With HSE06@PBE, we obtain for Mg3S2Te (space group P3m1) a calculated largest energy gap near the Fermi level of 2.110 eV and a calculated energy gap between occupied and unoccupied states of 2.110 eV.
Calculations on L12 Al3Sc(111) surface (9.4-Å-thick slab) with PBE (remark: doubtful: it includes the strain energy of another functional's geometry) yield a surface energy σ of 1.26 J/m².
Calculations on Pt8Ti(001) surface (space group I4/mmm) (7.9-Å-thick slab) with PBE yield a density of states within about 0.2 eV of the Fermi energy of 1.029 states/eV per atom.
With PBEsol, we obtain for a neutral vacancy on the Ru sublattice (V_Ru) in NiRu (space group R-3m) (32-atom simulation cell) a density of states within about 0.4 eV of the Fermi energy of 1.461 states/eV per atom.
Calculations on the (001) surface of BaLa2HfO6 (space group P21/c) (8.7 Å film) with PBEsol yield a surface energy σ of 1.04 J/m².
With PBEsol, we obtain for K2NaLiTa4O12 (space group Amm2) (remark: doubtful: the cell and its end members may not have kept one structure) an excess enthalpy over a mechanical mixture of Pmm2 KLiTa2O6 and Pmm2 KNaTa2O6 of 2.492 meV/atom.
With PBEsol, we obtain for neutral Ni on the Mn site (Ni_Mn) (site 2 of 2) in NiMn3F8 (space group P2/m) (24-atom simulation cell) a maximum spin magnetic moment on a single atom of 4.418 Bohr magnetons.
Calculations on MoCo2 (space group Fd-3m) with PBE yield a V/N of 12.1 A^3/atom.